Simulation summary

- TiTa2Nb3C3 in R3: r2SCAN+SOC D(E) averaged from about 0.2 eV below to about 0.2 eV above EF 0.528 states/eV per atom
- MoNb3C2N2 in P3m1: DFT (PBEsol) D(E) averaged from about 0.2 eV below to about 0.2 eV above EF 0.304 states/eV per atom, modulus of rigidity (Hill average) 195.2 GPa, VRH-averaged elastic modulus E 488.5 GPa, C11 560.4 GPa, C12 229.3 GPa, C13 143.6 GPa